DFT results

Task: estimate the r²SCAN+rVV10 result for CrPSe3 (Pnma).
Answer: shortest P–Se distance 2.31 Å and shortest Cr–Se distance 2.51 Å

Q: What does r²SCAN+rVV10 give for C₁₆H₁₄IN₃O₂ (#1)?
A: The shortest C–H distance is 1.07 Å, the N–N nearest-neighbor distance is 1.29 Å, the shortest C–N distance is 1.35 Å, the shortest C–O distance is 1.35 Å, the C–C nearest-neighbor distance is 1.38 Å and the shortest C–I distance is 2.10 Å.

Q: What does r²SCAN+rVV10 give for SnY₆Se₅ (#12)?
A: The shortest Y–Se distance is 2.88 Å and the shortest Y–Sn distance is 2.95 Å.

Q: What does r2SCAN give for Sn₂CoLa₂ (#12)?
A: The shortest Co–Sn distance is 2.66 Å and the shortest La–Co distance is 3.22 Å.

Q: What does r2SCAN give for AlAg₄La (#216)?
A: The Ag–Ag nearest-neighbor distance is 2.78 Å, the shortest Ag–Al distance is 3.27 Å and the shortest La–Ag distance is 3.28 Å.

Task: estimate the r²SCAN+U result for Co₄La₂Sr₂Ba₄O₁₅ (#9).
Answer: shortest Co–O distance 1.81 Å, shortest La–O distance 2.37 Å, shortest Sr–O distance 2.46 Å and shortest Ba–O distance 2.72 Å

Q: What does r2SCAN give for AlGaRh₂ (#51)?
A: The shortest Rh–Al distance is 2.57 Å and the shortest Rh–Ga distance is 2.59 Å.

Q: What does r2SCAN give for BiY₃O₆ (#36)?
A: The shortest Bi–O distance is 2.15 Å and the shortest Y–O distance is 2.23 Å.